Calculated properties

When YCrO₃ [Pnma] is calculated with HSE06, on the structure from r²SCAN+U, the ε_∞ is 4.60.

When MgGe2Sb2 [Cmcm] is calculated with r²SCAN+rVV10, the magnetic moment per atom is 0.00 μB per atom.

When TiO [Fm-3m] is calculated with PBEsol, the modulus of elasticity in shear is 70 GPa and the elastic modulus (E) is 193 GPa.

We ran Boltzmann equation in the hybrid HSE06 on Nd2Zr2O7 [Fd-3m] (temperature: 300) and found that its mean relative phonon linewidth at room temperature (BTE, HSE06) is 10.79 %.

We ran r2SCAN on the (010) surface of Sc2SiO5 [P-1] and found that its VBM depth below vacuum is 6.71 eV.

When CuIn2AsS2 [I-4m2] (temperature: 300, mass of: S, mass: 75.0) is calculated with Boltzmann equation in the hybrid HSE06, with S's mass set to 75, the average lattice thermal conductivity at room temperature from the Boltzmann transport equation (HSE06, mass of one element changed) is 5.25 W m⁻¹ K⁻¹, the lattice thermal conductivity along the most conductive direction at room temperature from the Boltzmann transport equation (HSE06, atomic mass of one element changed) is 5.49 W m⁻¹ K⁻¹, the lowest directional κ_L at room temperature from the HSE06 phonon Boltzmann transport equation with one element's mass modified is 4.79 W m⁻¹ K⁻¹, the phonon thermal conductivity anisotropy (highest/lowest direction) at room temperature from the Boltzmann equation in HSE06, with mass substitution on one element is 1.15, the HSE06-BTE mean phonon thermal conductivity κ_ph at room temperature with no isotope disorder and the mass of one element substituted is 5.26 W m⁻¹ K⁻¹ and the mean relative phonon linewidth at room temperature (BTE, HSE06, one element's mass changed) is 3.33 %.

When Fe₅Ni₂ [I4/mmm] is calculated with PBEsol, the lowest principal resistivity ρ_min at room temperature (phonon scattering only) is 5.86 μΩ-cm, the average current spin polarisation with electron–phonon scattering alone is 80 %, the unsigned mean current spin polarisation with phonon scattering alone is 80 % and the phonon-limited current spin polarization P, maximized over direction is 91 %.

We ran r2SCAN on Li₃In₂ [R3̄m] and found that its phonon-limited resistivity at room temperature along the most conductive direction (r2SCAN) is 10.33 μΩ-cm.